First-principles data

AgIn8 (I4/mmm, No. 139), (110) face, 13.9 Å slab by r2SCAN meta-GGA => density of states within about 0.2 eV of the Fermi level 0.406 states/eV per atom
La6In2N (Fm-3m, No. 225) by HSE06 hybrid DFT => density of states within about 0.2 eV of the Fermi level 0.477 states/eV per atom
HfAgGe2 (P4/nmm, No. 129), (101) face, 3.6 Å slab by r2SCAN meta-GGA => density of states within about 0.2 eV of the Fermi level 0.598 states/eV per atom
MnNi3 (I4/mmm, No. 139), (100) face, 7.0 Å slab by BEEF-vdW (remark: not the ground state) => density of states within about 0.2 eV of the Fermi level 1.191 states/eV per atom, spin polarisation near the Fermi level -45.43 %, largest spin moment on one atom 3.813 μB